Simulation summary

We ran mBEEF on BiLa₂O₂ (space group I4/mmm, No. 139) and found that its electronic density of states near the Fermi level (within about 0.2 eV) is 0.153 states/eV per atom.

We ran r²SCAN on Ca2ZnIn3 (space group Cm) and found that its room-temperature resistivity is 32.3 μΩ·cm.

We ran GGA-PBEsol on IrRhZnGa (space group F-43m) (+3% biaxial strain in the (110) plane, other dimensions held) and found that its electronic density of states near the Fermi level (within about 0.2 eV) is 0.271 states/eV per atom, its mean carrier speed at the Fermi energy is 8.388 10⁵ m/s, its energy relative to the unstrained structure is 35.69 meV atom⁻¹ and its direction-averaged in-plane stress σip (positive for tension) is 13.12 GPa.

We ran HSE on ordered W₀.₃₇₅Mo₀.₆₂₅ (space group P4̄m2, No. 115) (fixed Ta₃Mo₅ cell) and found that its theoretical band gap is 0.00 eV.